Computed values

Be2ThSe4 [C222] | rev-vdW-DF2 | volume 21.9 Å³ per atom
(001)-oriented BaLaBi surface [I4/mmm, no. 139] | DFT-PBE | work function 1.88 eV
(112)-oriented ThIrP surface [I4₁md, no. 109] | DFT-r2SCAN | adsorption energy of whole CH4 in r2SCAN -0.22 eV
SiC: 4H-SiC with 1 Al and 3 C added, and 3 Si removed, structure 85856c | Our DFT code (PBEsol) | energy from the start -12.55 eV
InAlO₃ [R3m, no. 160] | a learned potential, harmonic, on a structure that the potential relaxed and DFT didn't | lowest optical phonon at Γ (negative if imaginary) by a learned potential 191 cm⁻¹ | highest phonon at Γ without the LO shift by a learned potential 686 cm⁻¹ | lowest phonon among the waves that double the cell (negative if imaginary) by a learned potential 94 cm⁻¹ | most imaginary phonon (negative, or 0 if there is none) by a learned potential 0 cm⁻¹ | top of the phonon spectrum by a learned potential 789 cm⁻¹ | mean phonon frequency by a learned potential 420 cm⁻¹
C: diamond with 1 N, 2 Si and 1 H added, and 4 C removed, in charge state −1, structure b7c036 | Our DFT code (PBEsol) | energy from the start -0.46 eV
gallium-doped GeO₂ with a dopant concentration of 10^15 cm⁻³, annealed at 430 °C after growth at 800 °C, an anion share of 1 and a hydrogen partial pressure of 10^−0.3 bar | VASP (PBEsol with hybrid band edges) (remark: hydrogen from H2 or its compound with the anion, whichever gives it the lower chemical potential) | Fermi level at 300 K 0.657 eV | acceptor level 0.178 eV | log10 of the compensating charge per cm³ 15 | log10 of the solubility per cm³ 18.14 | supersaturation -1.33 eV
Ni₅Al₃Si₇ [C2, no. 5], H interstitial | DFT-r2SCAN | binding energy of one added H atom -1.03 eV | volume that one added H atom takes up 2.9 Å³ | change of the cell's net moment with one H atom added 0.00 μB